| formula | space group | case | theory | density of states within about 0.4 eV of the Fermi level [states/eV per atom] |
|---|---|---|---|---|
| tetragonal Ba2Pt4NiGe3 | P-4m2, #115 | neutral vacancy on the Ge sublattice (V_Ge) (5-fold site), 30 atoms/cell | PBEsol | 0.729 |